Calculated properties

crystal	symmetry	theory	ε$_{1}$ at 633 nm	absorptive part ε$_{2}$ of the complex permittivity for 633 nm light
AlAuZr$_{6}$	P4/mmm	DFT (r2SCAN)	-8.1	21
RuMnLaGe$_{2}$	I$\bar{4}$m2	DFT (r2SCAN)	3.4	18